initially clean Cu(100) with 1.0 Cl atoms added per nm², recoil ejection of CuCl from the surface, kick along the outward normal to the group CuCl as a whole with ligands that it shared with its neighbours, which has 8 Cu-Cu and 3 Cl-Cu bonds to the surface and whose Cu lies 1.67 Å below the highest atom, 1.01 nm² cell at 0 K, one trajectory after a recoil of 5.193 eV / r2SCAN molecular dynamics / greatest force pulling the CuCl back: 2.07 eV/Å / rise of the CuCl at the greatest force: 0.690 Å / angle of its flight from the normal (as the CuCl comes clear): 12 degrees / kinetic energy of its lateral motion (as the CuCl comes clear): 0.01 eV / kinetic energy of its rotation and vibration (as the CuCl comes clear): 0.32 eV / kinetic energy of the slab (as the CuCl comes clear): 0.17 eV